Calculated properties

LiMgH₃ in R3̄
functional: vdW-DF-cx
effective mass of electrons: 0.51 m0

Mn₅Al in Cmmm
functional: PBEsol
cell length a: 3.881 Å
unit-cell edge length b: 8.800 Å
length of lattice vector c: 3.885 Å
ρ: 7.550 g/cc
average distance from each atom to its closest neighbor: 2.379 Å
separation of the closest pair of atoms: 2.323 Å

ordered In₀.₂₅Al₀.₇₅N in P2₁
functional: r2SCAN+SOC
calculated largest E_g near the Fermi energy: 3.049 eV
calculated E_LUMO − E_HOMO: 3.049 eV

La₃SiN₃O₂ in Fmm2, F_O (14-fold site), substituted fraction x = 1/8
functional: r2SCAN
cell length a: 9.702 Å
unit-cell edge length b: 11.11 Å
length of lattice vector c: 9.584 Å
mean dopant–neighbour distance over the 14 closest atoms: 2.876 Å
ΔV_atom/V_atom: 0.177 %

LiO₈ in P1̄, Na_Li, substituted fraction x = 1/4
functional: rVV10
substitution energy E_sub: 0.4 eV

Sc2AlSi2 in Immm, neutral Si vacancy, 40-atom cell, from the pure elements
functional: r2SCAN
energy of formation: 1.9 eV

Ruddlesden-Popper Ba₂SnO₄, Sc_Ba, substituted fraction x = 1/10
functional: HSE06
remark: doubtful: it includes the strain energy of another functional's geometry
substitution energy E_sub: 1.2 eV

La2SnSe, (010) film, about 12 Å thick (on the ordered crystal's own axes), with Y for the outermost La
functional: PBEsol
mean density of states in a window of roughly ±0.2 eV centred on E_F: 0.505 states/eV per atom

ordered Si₀.₅Ge₀.₅ in Cm, (010) slab, slab thickness 3.9 Å, H-passivated
functional: GLLB-SC
calculated band gap: 3.1 eV
experiment: Si0.5Ge0.5 (alloy, amorphous): optical gap 1.45 eV (film, hydrogenated a-Si,Ge:H, about 50 at.% Ge, glow discharge, Tauc plot)

CoPtZn2 in P4/mmm, neutral Pt vacancy, 32-atom cell
functional: PBEsol
mean density of states in a window of roughly ±0.4 eV centred on E_F: 0.791 states/eV per atom
spin polarization near the Fermi level: -58.36 %
net spin magnetisation per cell: 6.994 μB
maximum spin magnetic moment on a single atom: 1.043 μB

CaNi₄AsP₂ in P4/mmm
functional: r2SCAN+SOC
mean density of states in a window of roughly ±0.4 eV centred on E_F: 0.617 states/eV per atom

Ni₇Al in I4/mmm, (100) slab, d_slab = 5.2 Å
functional: PBEsol
magnetic moment: 0.4 μ_B/atom

NbCo4Ni in F-43m, W substituting for Nb, 1 in 4
functional: r2SCAN
substitution energy E_sub: 1.1 eV

HgGa₂Se₂ in C2/m
functional: r2SCAN
bulk modulus B: 20 GPa

RuSeTe in P2₁/c, Bi_Te, substituted fraction x = 1/8
functional: r2SCAN
cell length a: 6.458 Å
unit-cell edge length b: 6.247 Å
length of lattice vector c: 6.467 Å
mean dopant–neighbour distance over the 4 closest atoms: 2.708 Å
ΔV_atom/V_atom: 0.622 %

Co4NiCu3 in R-3m, neutral Ni vacancy, 32-atom cell, from the pure elements
functional: PBEsol
energy of formation: 1.6 eV